First-principles data

According to r²SCAN+rVV10//rev-vdW-DF2, O3 on Ir(211) (remark: the same calculation in rev-vdW-DF2 missed its lab check on binding energies; a stray imaginary mode, so a lower structure may lie near; some starts fell apart, so it may be short-lived) has a free energy of adsorption with harmonic vibrational contributions at 200 °C and 10 Pa of -2.80 eV, a free energy of adsorption with harmonic vibrational contributions at 300 °C and 10 Pa of -2.58 eV and a free energy of adsorption with harmonic vibrational contributions at 400 °C and 10 Pa of -2.35 eV.
At the optB88-vdW//rev-vdW-DF2 level, Al(N(CH3)2)(CH3)2 adsorbed on Al-terminated Al3Ti(110) (remark: the same calculation in rev-vdW-DF2 missed its lab check on binding energies; some starts fell apart, so it may be short-lived) shows a free energy of adsorption with harmonic vibrational contributions at 200 °C and 10 Pa of -0.14 eV, a free energy of adsorption with harmonic vibrational contributions at 300 °C and 10 Pa of 0.17 eV and a free energy of adsorption with harmonic vibrational contributions at 400 °C and 10 Pa of 0.47 eV.
At the rev-vdW-DF2 level, CH2CHC(O)CHCHCCH on Mo(110) (remark: this method missed its lab check on binding energies) shows a free energy of adsorption with harmonic vibrational contributions at 200 °C and 10 Pa of -5.66 eV, a free energy of adsorption with harmonic vibrational contributions at 300 °C and 10 Pa of -5.30 eV and a free energy of adsorption with harmonic vibrational contributions at 400 °C and 10 Pa of -4.94 eV.
According to r²SCAN+rVV10//rev-vdW-DF2, the SiCl3I adsorbate on the Si termination of HfSi(210) (axis convention b < c < a) (remark: the same calculation in rev-vdW-DF2 missed its lab check on binding energies; an adsorbate has partly split) has a free energy of adsorption with harmonic vibrational contributions at 200 °C and 10 Pa of -0.80 eV, a free energy of adsorption with harmonic vibrational contributions at 300 °C and 10 Pa of -0.55 eV and a free energy of adsorption with harmonic vibrational contributions at 400 °C and 10 Pa of -0.30 eV.
According to optB88-vdW//rev-vdW-DF2, SiCl2I2 adsorbed on Si-terminated IrSi(011) (axes b < a < c) (remark: the same calculation in rev-vdW-DF2 missed its lab check on binding energies) has a free energy of adsorption with harmonic vibrational contributions at 200 °C and 10 Pa of 0.44 eV, a free energy of adsorption with harmonic vibrational contributions at 300 °C and 10 Pa of 0.69 eV and a free energy of adsorption with harmonic vibrational contributions at 400 °C and 10 Pa of 0.95 eV.
At the r²SCAN+rVV10//rev-vdW-DF2 level, CH3NCH2 on Rh(111) (remark: the same calculation in rev-vdW-DF2 missed its lab check on binding energies; the slab's lower magnetic state isn't used) shows a free energy of adsorption with harmonic vibrational contributions at 200 °C and 10 Pa of -0.67 eV, a free energy of adsorption with harmonic vibrational contributions at 300 °C and 10 Pa of -0.39 eV and a free energy of adsorption with harmonic vibrational contributions at 400 °C and 10 Pa of -0.11 eV.
At the rev-vdW-DF2 level, AlCpCl2 adsorbed on Al/Ni-terminated NiAl(110) (remark: this method missed its lab check on binding energies) shows a free energy of adsorption with harmonic vibrational contributions at 200 °C and 10 Pa of -0.36 eV, a free energy of adsorption with harmonic vibrational contributions at 300 °C and 10 Pa of -0.10 eV and a free energy of adsorption with harmonic vibrational contributions at 400 °C and 10 Pa of 0.17 eV.
According to optB88-vdW//rev-vdW-DF2, AlI3 adsorbed on the Al/Ir termination of IrAl(110) (remark: the same calculation in rev-vdW-DF2 missed its lab check on binding energies) has a free energy of adsorption with harmonic vibrational contributions at 200 °C and 10 Pa of -1.82 eV, a free energy of adsorption with harmonic vibrational contributions at 300 °C and 10 Pa of -1.55 eV and a free energy of adsorption with harmonic vibrational contributions at 400 °C and 10 Pa of -1.28 eV.
According to optB88-vdW//rev-vdW-DF2, CH3CHCH2 adsorbed on Si-terminated hexagonal MoSi2(10-11) (remark: the same calculation in rev-vdW-DF2 missed its lab check on binding energies) has a free energy of adsorption with harmonic vibrational contributions at 200 °C and 10 Pa of -0.01 eV, a free energy of adsorption with harmonic vibrational contributions at 300 °C and 10 Pa of 0.27 eV and a free energy of adsorption with harmonic vibrational contributions at 400 °C and 10 Pa of 0.54 eV.
According to RPBE//rev-vdW-DF2, MoCl5 adsorbed on Si-terminated Mo3Si(110) (remark: the same calculation in rev-vdW-DF2 missed its lab check on binding energies) has a free energy of adsorption with harmonic vibrational contributions at 200 °C and 10 Pa of -0.54 eV, a free energy of adsorption with harmonic vibrational contributions at 300 °C and 10 Pa of -0.25 eV and a free energy of adsorption with harmonic vibrational contributions at 400 °C and 10 Pa of 0.04 eV.
At the r²SCAN+rVV10//rev-vdW-DF2 level, SiCl3N(C(CH3)(NCH3))(CH3) adsorbed on Si-terminated MnP-type RhSi(011) (axes b < a < c) (remark: the same calculation in rev-vdW-DF2 missed its lab check on binding energies; a lower, chelated state may have been missed) shows a free energy of adsorption with harmonic vibrational contributions at 200 °C and 10 Pa of 0.02 eV, a free energy of adsorption with harmonic vibrational contributions at 300 °C and 10 Pa of 0.33 eV and a free energy of adsorption with harmonic vibrational contributions at 400 °C and 10 Pa of 0.64 eV.
According to r²SCAN+rVV10//rev-vdW-DF2, Si(CH3)3(OH) on Ru(0001) (remark: the same calculation in rev-vdW-DF2 missed its lab check on binding energies) has a free energy of adsorption with harmonic vibrational contributions at 200 °C and 10 Pa of 0.13 eV, a free energy of adsorption with harmonic vibrational contributions at 300 °C and 10 Pa of 0.38 eV and a free energy of adsorption with harmonic vibrational contributions at 400 °C and 10 Pa of 0.62 eV.
According to r²SCAN+rVV10//rev-vdW-DF2, AlH(CH3)I adspecies on the Al termination of CuAl2(001) (theta phase) (remark: the same calculation in rev-vdW-DF2 missed its lab check on binding energies) has a free energy of adsorption with harmonic vibrational contributions at 200 °C and 10 Pa of -0.71 eV, a free energy of adsorption with harmonic vibrational contributions at 300 °C and 10 Pa of -0.44 eV and a free energy of adsorption with harmonic vibrational contributions at 400 °C and 10 Pa of -0.17 eV.
According to r²SCAN+rVV10//rev-vdW-DF2, CpH adsorbed on Si-terminated NiSi2(111) (remark: the same calculation in rev-vdW-DF2 missed its lab check on binding energies) has a free energy of adsorption with harmonic vibrational contributions at 200 °C and 10 Pa of -0.24 eV, a free energy of adsorption with harmonic vibrational contributions at 300 °C and 10 Pa of 0.05 eV and a free energy of adsorption with harmonic vibrational contributions at 400 °C and 10 Pa of 0.33 eV.
According to RPBE//rev-vdW-DF2, AlH(CH3)2 adsorbed on the Al/Rh termination of RhAl(110) (remark: the same calculation in rev-vdW-DF2 missed its lab check on binding energies; a bond is so stretched that an adsorbate may be little more than its pieces) has a free energy of adsorption with harmonic vibrational contributions at 200 °C and 10 Pa of -0.42 eV, a free energy of adsorption with harmonic vibrational contributions at 300 °C and 10 Pa of -0.17 eV and a free energy of adsorption with harmonic vibrational contributions at 400 °C and 10 Pa of 0.08 eV.
At the optB88-vdW//rev-vdW-DF2 level, CH4 adsorbed on C54-TiSi2(111) with Si termination (remark: the same calculation in rev-vdW-DF2 missed its lab check on binding energies) shows a free energy of adsorption with harmonic vibrational contributions at 200 °C and 10 Pa of 0.62 eV, a free energy of adsorption with harmonic vibrational contributions at 300 °C and 10 Pa of 0.77 eV and a free energy of adsorption with harmonic vibrational contributions at 400 °C and 10 Pa of 0.92 eV.
According to optB88-vdW//rev-vdW-DF2, CH3C(CH2)OH on Ni(111) (remark: the same calculation in rev-vdW-DF2 missed its lab check on binding energies) has a free energy of adsorption with harmonic vibrational contributions at 200 °C and 10 Pa of 0.21 eV, a free energy of adsorption with harmonic vibrational contributions at 300 °C and 10 Pa of 0.48 eV and a free energy of adsorption with harmonic vibrational contributions at 400 °C and 10 Pa of 0.75 eV.
At the RPBE//rev-vdW-DF2 level, SiF2 adsorbed on Ru/Si-terminated CsCl-type RuSi(110) (remark: the same calculation in rev-vdW-DF2 missed its lab check on binding energies) shows a free energy of adsorption with harmonic vibrational contributions at 200 °C and 10 Pa of -0.54 eV, a free energy of adsorption with harmonic vibrational contributions at 300 °C and 10 Pa of -0.29 eV and a free energy of adsorption with harmonic vibrational contributions at 400 °C and 10 Pa of -0.04 eV.
According to rev-vdW-DF2, surface-bound N2 on silicon-terminated NbSi2(10-12) (remark: this method missed its lab check on binding energies) has a free energy of adsorption with harmonic vibrational contributions at 200 °C and 10 Pa of 0.66 eV, a free energy of adsorption with harmonic vibrational contributions at 300 °C and 10 Pa of 0.88 eV and a free energy of adsorption with harmonic vibrational contributions at 400 °C and 10 Pa of 1.09 eV.
According to RPBE//rev-vdW-DF2, Mo/N-terminated β-Mo2N(001) with adsorbed CH3NH2 (remark: the same calculation in rev-vdW-DF2 missed its lab check on binding energies) has a free energy of adsorption with harmonic vibrational contributions at 200 °C and 10 Pa of 0.53 eV, a free energy of adsorption with harmonic vibrational contributions at 300 °C and 10 Pa of 0.78 eV and a free energy of adsorption with harmonic vibrational contributions at 400 °C and 10 Pa of 1.02 eV.
At the RPBE//rev-vdW-DF2 level, adsorbed atomic Cl on Si-terminated TaSi2(10-12) (remark: the same calculation in rev-vdW-DF2 missed its lab check on binding energies) shows a free energy of adsorption with harmonic vibrational contributions at 200 °C and 10 Pa of -2.09 eV, a free energy of adsorption with harmonic vibrational contributions at 300 °C and 10 Pa of -1.88 eV and a free energy of adsorption with harmonic vibrational contributions at 400 °C and 10 Pa of -1.68 eV.
According to optB88-vdW//rev-vdW-DF2, atomic F adsorbed on Ni/Si-terminated NiSi(010) (axes b < a < c) (remark: the same calculation in rev-vdW-DF2 missed its lab check on binding energies) has a free energy of adsorption with harmonic vibrational contributions at 200 °C and 10 Pa of -4.42 eV, a free energy of adsorption with harmonic vibrational contributions at 300 °C and 10 Pa of -4.21 eV and a free energy of adsorption with harmonic vibrational contributions at 400 °C and 10 Pa of -4.00 eV.
At the optB88-vdW//rev-vdW-DF2 level, the SiCl4 adsorbate on the Si termination of TiSi(210) (axis convention b < c < a) (remark: the same calculation in rev-vdW-DF2 missed its lab check on binding energies) shows a free energy of adsorption with harmonic vibrational contributions at 200 °C and 10 Pa of 0.52 eV, a free energy of adsorption with harmonic vibrational contributions at 300 °C and 10 Pa of 0.76 eV and a free energy of adsorption with harmonic vibrational contributions at 400 °C and 10 Pa of 0.99 eV.
At the rev-vdW-DF2 level, MoOI4 adsorbed on Si-terminated Mo5Si3(110) (remark: this method missed its lab check on binding energies; some starts fell apart, so it may be short-lived) shows a free energy of adsorption with harmonic vibrational contributions at 200 °C and 10 Pa of -3.03 eV, a free energy of adsorption with harmonic vibrational contributions at 300 °C and 10 Pa of -2.72 eV and a free energy of adsorption with harmonic vibrational contributions at 400 °C and 10 Pa of -2.42 eV.